SG4 gives Ba3In2AsP3 (space group #8) (remark: doubtful: it includes the strain energy of another functional's geometry) an energy relative to the composition-weighted average of Ba3In2As4 and Ba3In2P4 in their C2/m forms of 12.62 meV atom⁻¹.